| Crystal | Space group | Method | ΔEf [eV per atom] |
|---|---|---|---|
| YPt₃P | I4mm, no. 107 | rev-vdW-DF2 | -1.00 |
| W₃Ti | Pmm2, no. 25 | PBEsol | 0.06 |